DFT results

At the r²SCAN+rVV10 level, the band of the bend of OH bonded to Hf and Si (mixed with the Si-O stretch of O bonded to Hf and Si; 2 modes per cell) at the reacting site after the step O-HfCl3* + NH3 → O-HfCl2(NH2)* + HCl (earlier: HfCl4 binds at O-H and loses Cl as HCl) on α-cristobalite SiO2(101) with 4.9 single silanols per nm² (1.6 nm² cell) (remark: the product may have lower forms) shows a contrib. of named motion to band of 44 %.